Simulation summary

formula; space group; system; method; remark; result
Ti2N; P42/mnm; Cr migration by the vacancy mechanism, on Ti's site, paired with a vacancy of Ti; PBEsol on r2SCAN geometries; -; magnetic moment of Cr (in the lowest state) 0 μB
H3PO4-mediated hydrolytic scission of the Si–O bond in aqueous Si(OH)3-OTi(OH)3 (a molecular model of titanium silicate); -; associative attack at 1 molar etchant, with 3 more water molecules included explicitly; r2SCAN-D4/SMD//B3LYP-D4; "this method missed its lab check; the metal has fewer neighbors than in many solids, so may react far more easily than its film; the metal may hold too few waters; forms with a further bridge, which can be much lower, were left out"; "Gibbs energy barrier at 25 °C (largest rise from the reactants or any minimum reached first) 83.8 kJ/mol; log10 of the Eyring rate per bond in s⁻¹ (25 °C, 1 mol/L of etchant) -1.9"
amorphous Ga-Zn mixed oxide with a molar Ga-to-Zn ratio of 1:5; -; "O atom (bonded to 4 Zn; 3.30 Å from the defect) at an O vacancy holding two H (charge 0; as two H on metals; the missing O was bonded to 4 Zn; nearest metals Zn at 2.0 Å, Zn at 2.1 Å, Zn at 2.4 Å, Zn at 2.8 Å and Zn at 2.9 Å)"; LAK on r2SCAN geometries; "such values missed their lab check; a learned potential made the glass; includes a lasting rearrangement of the glass"; quadrupole coupling C_Q of ¹⁷O 1.89 MHz
thermal ALD of Ti5Si3 on Si/Ti-terminated Ti5Si3(0001) using Ti(C6H6)2 and then Si3H8; -; doses: 10 Pa for 2 s then 100 Pa for 10 s, with 5 s purges; a mean-field microkinetic model on RPBE//rev-vdW-DF2 (worse than guessing on published processes); "this model missed its lab check; growth from the precursor alone may be false; the model has no sink for the precursor's carbon, so any that stays limits growth; no growth of Ti5Si3, with solid C favoured; that may be false, as this functional puts deposition too far uphill"; "net Si growth per cycle (400 °C) 0.00 atoms/nm²; net Ti growth per cycle (400 °C) 0.00 atoms/nm²"
nickel monoaluminide (NiAl); Pm-3m, no. 221; calcium diffusing by the vacancy mechanism, starting from Ca_Ni + V_Ni, lowest-energy pair with Ca moved to the Al site; RPBE on r2SCAN geometries; "not checked against measurements; an upper bound; activation energies built on it missed their lab check"; "migration barrier (in all three dimensions) 2.46 eV; top of the highest hop in which the guest moves (above the lowest guest-vacancy pair) 0.60 eV"
NH2/NH-terminated β-Si3N4(0001) (6.0 NH2 nm⁻², 6.0 NH nm⁻²); -; band of the symmetric N-H stretch of weakly hydrogen-bonded NH2 bonded to Si (2 modes per cell) at the reacting site after the step N-H* + SiPh(OMe)3 → N-SiPh(OMe)2* + MeOH, 1.5 nm² surface cell; r2SCAN+rVV10; "not checked against measurements; the product may have lower forms"; infrared intensity (per cell, field normal to the surface) 14 km/mol
europium-doped ZrO2, antipolar orthorhombic phase (Pbca), 12.5% of cation sites doped, 3.12% of oxygen sites vacant as compensation; -; fully relaxed, single Zr28Eu4O62 SQS; r2SCAN+rVV10; not checked against measurements; "shortest edge of the pseudocubic cell 5.110 Å; middle edge of the pseudocubic cell 5.158 Å; longest edge of the pseudocubic cell 5.251 Å"
isolated W adatom on Pt(111) under 3% biaxial compressive strain; -; -; transition-state theory on RPBE; "not checked against measurements; the prefactor is assumed, and may be tenfold off"; "rate per path of exchange with a surface atom (25 °C) 39 s⁻¹; rate per path of exchange with a surface atom (100 °C) 8600 s⁻¹; rate per path of exchange with a surface atom (250 °C) 4.5e+06 s⁻¹; rate per path of exchange with a surface atom (400 °C) 1.5e+08 s⁻¹"
Cl-saturated (2×1) dimer surface of Si(100), one Cl per dimer atom, after 6.8 nm⁻² of Cl→F exchange; -; one impact of a neutral 25 eV Ar atom, normal-incidence trajectory, lateral offset 1.31 Å from Si (2.5 Å below top) and 0.63 Å from Si (3.8 Å below top), T = 0 K, depths from the top host atom (positive into the slab); r2SCAN molecular dynamics; one trajectory, not a mean; gain in potential energy (at 541.1 fs) 12.42 eV
Al8SbAs7; F-43m; W on Al's site, an ordered alloy, on the 16e site with 3 As + 1 Sb neighbours at a mean 2.49 Å; r2SCAN; the spin is unsure; "unpaired electrons (charge +1) 2; unpaired electrons (charge 0) 3; local moment on the W atom (charge +1, in its PAW sphere) 1.65 μB; local moment on the W atom (charge 0, in its PAW sphere) 2.17 μB"
Hf0.5Zr0.5O2 (Pca2₁) doped with Sn at 6.25% of the cation sublattice; -; film orientation (001), biaxial strain 0%, one Hf15Zr15Sn2O64 SQS, switching path: uniform, via Pbcm, oxygen through the cation planes; PBEsol; "the same calculation in r2SCAN+rVV10 missed its lab check; real films switch at far lower fields"; "intrinsic coercive field from the path's steepest slope (forward) 15.6 MV/cm; intrinsic coercive field from the path's steepest slope (backward) 15.8 MV/cm"
α-cristobalite SiO2(101) with 4.9 Q³ silanols/nm²; -; "N atom (in a molecule with no bond to the surface; bonded to B and 2 C; accepting an H bond from O; one of 3 alike) of intact adsorbed B(NMe2)3, at a coverage of 0.61/nm²"; r2SCAN+rVV10; -; "bond length N-B 1.45 Å; bond length N-C 1.46 Å; hydrogen-bond length from H to its acceptor (accepted from O) 2.07 Å; height above the adsorbate-free surface's top heavy atom 2.4 Å"
hydroxylated monoclinic ZrO2(-111), with 4.5 bridging OH per nm²; -; "C atom (in C4H11N2Zr; bonded to 3 H and N; one of 3 alike) of the adsorbed product of the step O-Zr(NMe2)3* → O-Zr(NMe2)(NMeCH2)* + HNMe2 (earlier: Zr(NMe2)4 binds at O-H and loses NMe2 as HNMe2), coverage 0.75 per nm²"; r2SCAN ΔSCF on r2SCAN+rVV10 geometries; "its lab check passed, but had no case like this; the product may have lower forms"; core-level C 1s binding energy (from the vacuum level of the adsorbate-free surface, calibrated to one measured line) 290.10 eV
breakdown of CCCHC(O)CO already adsorbed on rhodium (100) into CCCHCO* and CO*; -; -; RPBE//rev-vdW-DF2; not checked against measurements; reaction energy (each species adsorbed separately) -1.08 eV
a-In–Ga–Zn–O with cation ratio In:Ga:Zn = 2:1:3; -; "O atom (bonded to 1 In and 2 Ga; 3.34 Å from the defect) at an O vacancy holding one H (charge -1; as H on metal; the missing O was bonded to 3 In; nearest metals In at 2.1 Å, In at 2.6 Å, In at 2.6 Å, Ga at 2.6 Å and Ga at 3.1 Å)"; r2SCAN; "such values missed their lab check; a learned potential made the glass; the structure isn't a minimum in HSE06; it may ionize in a larger cell; metals trap two of the electrons, and in HSE06 such forms are almost never as stable as charge +1"; "quadrupole coupling C_Q of ¹⁷O 3.91 MHz; field-gradient asymmetry η 0.28"
TiRu; Pm-3m, no. 221; gallium diffusing by the vacancy mechanism, substitutional on the Ti site, paired with V_Ti; RPBE on r2SCAN geometries; "the same calculation in r2SCAN missed its lab check; an upper bound"; activation energy of diffusion at a fixed vacancy concentration 2.63 eV